Calculated properties

Compound & Space group & System & Functional & Remark & Cl–B stretching force constant for the nearest B atom [eV/Å²] & Cl–As stretching force constant for the nearest As atom [eV/Å²] & Radial Cl–B force constant kr (2nd closest neighbouring B atom) [eV/Å²] & Radial Cl–As force constant kr (2nd closest neighbouring As atom) [eV/Å²] \\
\hline
cubic boron arsenide & F-43m, cubic & interstitial chlorine (Cl_i), net charge +1 e & HSE06 & from a small supercell, whose images affect the defect strongly; rough, as an atom is too loosely held to be harmonic & 17.5 & 18.9 & 3.8 & 7.5 \\